DFT results

| Formula | Method | Remark | Phonon-limited electrical resistivity along a at 673 K [μΩ-cm] | ρ_ph along the b axis at 673 K [μΩ-cm] | ρ_ph along the c axis at 673 K [μΩ-cm] | Orientationally averaged phonon-limited resistivity at 673 K [μΩ-cm] |
|---|---|---|---|---|---|---|
| FeB-type TiB | RPBE + Boltzmann transport | the same calculation in r2SCAN missed its lab check | 71.9 | 27.9 | 63.3 | 45.8 |